| Formula | Space group | Method | Shear modulus [GPa] | Young's modulus [GPa] | ν | Mass density [g/cm³] | Bulk modulus B [GPa] | Universal anisotropy index A^U | experiment |
|---|---|---|---|---|---|---|---|---|---|
| bromophenylboronic acid | P1̄ | r2SCAN+rVV10 | 6.3 | 16.3 | 0.30 | 1.91 | 11.4 | 4.0 | - |
| Na6(PO4)2·H2O | C2/c | DFT-r2SCAN | 29.1 | 73.8 | 0.27 | 2.72 | 52.3 | 0.39 | - |
| YNiGa₃Ge | I4mm | DFT-r2SCAN | 44.5 | 115 | 0.29 | 6.86 | 92.9 | 0.14 | - |
| Na₂PtSe₂ | Cmc2₁ | DFT-r2SCAN | 15.1 | 39.8 | 0.32 | 5.88 | 34.7 | 2.0 | - |
| CsReBr₄ | Pbca | r2SCAN+rVV10 | 5.2 | 13.6 | 0.30 | 5.24 | 11.5 | 1.9 | density 5.11 g/cm³ (single crystal, X-ray density, X-ray diffraction) |
| SrAgScS3 | P21/m | DFT-r2SCAN | 29.2 | 75.0 | 0.29 | 4.27 | 56.0 | 1.3 | - |
| Sr₂Co₂As₂N | C2/m | DFT-r2SCAN | 38.2 | 95.5 | 0.25 | 5.73 | 63.4 | 0.90 | - |
| C₁₇H₁₈O₃ | P1̄ | r2SCAN+rVV10 | 5.7 | 15.1 | 0.32 | 1.37 | 13.2 | 1.5 | - |
| Ba₆AgIn | I4/mmm | DFT-r2SCAN | 8.4 | 20.8 | 0.24 | 4.19 | 13.2 | 0.02 | - |
| CrSiSe₃ | R3̄ | r2SCAN+rVV10 | 22.3 | 55.9 | 0.25 | 4.78 | 28.8 | 5.7 | - |
| ZnFeP₂O₇ | P1̄ | r2SCAN+U | 48.9 | 128 | 0.31 | 4.02 | 101 | 1.1 | - |
| CaMg₂Ag₄Al | R3̄m | DFT-r2SCAN | 22.7 | 59.4 | 0.31 | 5.71 | 45.3 | 2.5 | - |
| Na₂CuRhO₄ | P2/m | DFT-r2SCAN | 70.4 | 179 | 0.27 | 5.51 | 127 | 0.23 | - |
| Hf₂TiNi₄As₄ | Pm | DFT-r2SCAN | 74.6 | 192 | 0.29 | 9.27 | 149 | 0.09 | - |
| Mg3Pd3Al | R-3m | DFT-r2SCAN | 30.8 | 83.6 | 0.36 | 5.81 | 97.1 | 1.8 | - |
| YCu₇O₁₂ | Im3̄ | DFT-r2SCAN | 98.4 | 255 | 0.30 | 6.39 | 210 | 0.00 | - |
| AgAlMo₂O₈ | C2/c | DFT-r2SCAN | 25.2 | 64.3 | 0.28 | 4.45 | 41.1 | 1.5 | - |
| Sc4GaSnN2 | P-6m2 | DFT-r2SCAN | 81.7 | 199 | 0.22 | 5.04 | 118 | 0.01 | - |
| TiRhPtZn | I4̄m2 | DFT-r2SCAN | 85.9 | 227 | 0.32 | 12 | 212 | 0.91 | - |
| La4InGe3 | Pmm2 | DFT-r2SCAN | 36.6 | 91.8 | 0.25 | 6.47 | 62.1 | 0.56 | - |
| Ba₂IrPdAl₄ | Amm2 | DFT-r2SCAN | 29.3 | 75.4 | 0.29 | 5.80 | 56.3 | 1.5 | - |
| Sc₃Mg₂Zr₂ | Cmmm | DFT-r2SCAN | 31.0 | 79.0 | 0.27 | 3.65 | 58.1 | 3.7 | - |
| LaFeBN | P4/nmm | DFT-r2SCAN | 69.6 | 179 | 0.29 | 6.82 | 140 | 1.6 | - |
| C₁₁H₉ClCuN₉ | P2₁/m | r2SCAN+rVV10 | 7.3 | 19.2 | 0.32 | 1.95 | 16.4 | 5.6 | - |